Calculated properties

ordered Si0.5Ge0.5 (space group Fmmm) (1 GPa) was studied in r2SCAN, where its frequency of the lowest Γ-point optical mode (negative values denote imaginary frequencies) equals 112.9 cm-1.
Within rVV10, Hf2ZrS2Se4 (space group C2/m) (-3% biaxial (001) strain at constant perpendicular cell length) is found to have a frequency of the lowest Γ-point optical mode (negative values denote imaginary frequencies) of 35.25 cm-1.